Calculated properties

bare W(110) versus amorphous Si$_3$N$_4$ with 4.3 NH$_2$ and 4.3 NH per nm², initial uptake of MoCl5 after the inhibitor hexafluoroacetylacetone (enol) (100 Pa; a full layer wherever it stays), partial pressure of the precursor: 10 Pa by transition-state theory on optB88-vdW//r²SCAN+rVV10 (no better than guessing on published processes) (remark: r2SCAN+rVV10 missed its lab check on sticking probabilities; first steps on ideal surfaces, not a film's selectivity; one patch of a glass that a learned potential made; the slab has a lower form; this approach missed its lab check on selectivity; uptake on Si3N4 is rough; uptake on W(110) may be too high) -> log10 of the W(110)/Si$_3$N$_4$ uptake rate ratio at 250 °C 11.0